1. W2MoSe6 in P-6m2, at 1 GPa: GFN1-xTB (tight binding) CBM effective mass 0.82 m0
2. strontium magnesium oxide (SrMg2O3) in Immm, No. 71: DFT (r2SCAN) CBM effective mass 0.42 m0
3. ordered Al0.5Ga1.5O3 in R3, No. 146, +2% (0001) biaxial strain: DFT (r2SCAN) CBM effective mass 0.28 m0
4. C18H12N4 in P-1, No. 2, -1.5% (001) biaxial strain: non-SCC DFTB+LJ (tight binding) (remark: doubtful) CBM effective mass 6.90 m0
5. Cd2Al3GaSe8 in C2: DFT (r2SCAN) CBM effective mass 0.20 m0
6. BeCd7S6Se2 in P3m1, No. 156, -2% (11-20) biaxial strain: DFT (PBEsol) CBM effective mass 0.13 m0
7. yttrium hafnium zirconium oxide (Y4Hf3Zr3O18) in Cm, No. 8: DFT (r2SCAN) (remark: doubtful) CBM effective mass 0.98 m0
8. SiSe2 in P-3m1, +0.75% biaxial strain in the (0001) plane: HSE06+D3 CBM effective mass 0.32 m0
9. rubidium lanthanum bismuth sulfide (Rb2LaBiS4) in P2/m, No. 10, at 1 GPa: hybrid DFT (HSE06) CBM effective mass 0.39 m0
10. rubidium bromide (RbBr) in R3m, No. 160, with the lattice vectors of RbCl: DFT (LDA) CBM effective mass 0.34 m0
11. titanium(II) chloride (TiCl2) in Fmm2, No. 42, +1% (010) biaxial strain: OFR2 (remark: doubtful) CBM effective mass 1.25 m0
12. S3Se3Sn2Zr in Cm, No. 8: AK13 CBM effective mass 1.12 m0
13. C6H3F3 in C2/c, No. 15, at 2 GPa: DFT (LDA) CBM effective mass 2.98 m0
14. titanium bismuth ruthenium oxide (TiBi2RuO6) in R3, No. 146: DFT (r2SCAN) CBM effective mass 0.40 m0
15. barium calcium zinc sulfide (BaCaZnS3) in Cmcm, No. 63: DFT (PBEsol) CBM effective mass 0.43 m0
16. As3Mg2PSn2 in Cc, No. 9: AK13 CBM effective mass 0.14 m0